rVV10 gives trigonal HfZrTiTe6 (P3m1) a volume of 30.2 Å³ per atom. GGA-PBEsol predicts that tetragonal CdAs2 (I4122) (at 3 GPa) has a change in cell volume of -5.747 %. HSE gives YZr3 (P-6m2) a single-crystal elastic constant C13 of 43.74 GPa, a single-crystal elastic constant C33 of 137.4 GPa, a single-crystal elastic constant C44 of 43.45 GPa, a Poisson's ratio from the Hill-averaged bulk and shear moduli of 0.247, a speed of sound (longitudinal, polycrystalline) of 4.857 km/s and a polycrystalline transverse sound velocity of 2.815 km/s. EAM (force field) predicts that rhombohedral Ti2CoAl3 (R-3m) (at 2 GPa) (remark: doubtful: it relaxed to a cell whose proportions differ from the given one's by over 8%) has a volume of 15.7 Å³ per atom. HSE predicts that Pd3Ge (Pm-3m) (remark: without LO-TO splitting) has a highest-frequency Γ mode without LO–TO splitting of 225 cm⁻¹. HISS+SOC predicts that trigonal Tl2PbCl6 (P-3m1) has a volume of 31.7 Å³ per atom. GGA-PBEsol gives tetragonal Ti3W2V (P4/mmm) (remark: not the ground state; doubtful; without LO-TO splitting) a highest-frequency Γ mode without LO–TO splitting of 254 cm⁻¹. r²SCAN gives rhombohedral CuGeSbTe (R3m) a volume of 27.2 Å³ per atom.